First-principles data

With PBEsol on r²SCAN geometries, we obtain for the recoil ejection of H2O from the surface of OH-bearing amorphous Al2O3, rearranged (whole H2O group kicked along the outward surface normal, 1 O–Al bond to the surface, group's O atom 1.98 Å below the topmost atom, 1.11 nm² cell, 0 K) (remark: not checked against measurements; a learned potential made the glass) a frozen-geometry removal energy E_rem of neutral H2O of 1.81 eV.
Calculations on the recoil ejection of NH from the surface of AlN(10-10):OH,H (OH on each top Al, H on each top N) (NH launched as a whole along the outward normal, its N having 3 bonds to surface Al and lying 2.25 Å below the outermost atom, 0.93 nm² surface cell, T = 0 K) with HSE06 on r²SCAN geometries (remark: not checked against measurements) yield a frozen-geometry removal energy E_rem of neutral NH of 7.78 eV.
Calculations on the recoil ejection of H from the surface of pristine Si(100) in the p(2×2) buckled-dimer reconstruction after an uptake of 13.5 H atoms nm⁻² (primary knock-on atom H in the topmost position, 1 H–Si bond to the slab, directed along the normal toward vacuum, 1.18 nm² cell, 0 K) with r²SCAN+rVV10 on r²SCAN geometries (remark: the same calculation in r2SCAN missed its lab check on differences between elements' cohesive energies) yield a single-point removal energy of neutral H with no geometry optimization of 3.83 eV.
With PBEsol on r²SCAN geometries, we obtain for the recoil ejection of F from the surface of HF-dosed clean amorphous InGaZnO4, 1.7 HF/nm² (F bonded to 1 surface Ga atom and 0.36 Å lower than the highest atom, initial velocity along the outward normal, 1.16 nm² supercell, T = 0 K) (remark: not checked against measurements; a learned potential made the glass) a single-point removal energy of neutral F with no geometry optimization of 5.88 eV.
With PBEsol on r²SCAN geometries, we obtain for the recoil ejection of Mo from the surface of clean (100) surface of molybdenum (θ_kick = 25° (outward normal = 0°), random open azimuth, outermost Mo held to the surface by 9 Mo-Mo bonds, 0.79 nm² lateral cell, 0 K) (remark: the same calculation in r2SCAN missed its lab check on differences between elements' cohesive energies) a single-point removal energy of neutral Mo with no geometry optimization of 7.97 eV.
With PBEsol on r²SCAN geometries, we obtain for the recoil ejection of HfF from the surface of reconstructed clean monoclinic HfO2(001) after O → 2 F replacement at a density of 2.8 per nm² (outward-normal kick to the whole HfF group incl. shared ligands, 4 Hf-O, 1 Hf-F and 1 F-Hf bonds to the surface, Hf 1.21 Å below the highest atom, 1.06 nm² cell, 0 K) (remark: not checked against measurements) a frozen-geometry removal energy E_rem of neutral HfF of 20.16 eV.
Calculations on the recoil ejection of TiH from the surface of (100) surface of TiN, initially bare, with 5.6 hydrogen atoms added per square nanometer (outward kick normal to the surface on all of TiH including shared ligands, 4 Ti-N and 3 H-Ti bonds to the surface, Ti 2.37 Å below the highest atom, A = 0.71 nm², T = 0 K) with r²SCAN+rVV10 on r²SCAN geometries (remark: not checked against measurements) yield a frozen-geometry removal energy E_rem of neutral TiH of 9.13 eV.
Calculations on the recoil ejection of SiO from the surface of Si0.5Ge0.5(100)-(2 × 1) with singly H-capped dimer atoms and 6.5 × 10¹⁴ cm⁻² of added O (outward-normal kick to the whole SiO group incl. shared ligands, 1 Si-Ge, 2 Si-O and 1 O-Si bonds to the surface, Si 2.45 Å below the highest atom, 1.22 nm² cell, 0 K) with HSE06 on r²SCAN geometries (remark: not checked against measurements) yield a frozen-geometry removal energy E_rem of neutral SiO of 12.85 eV.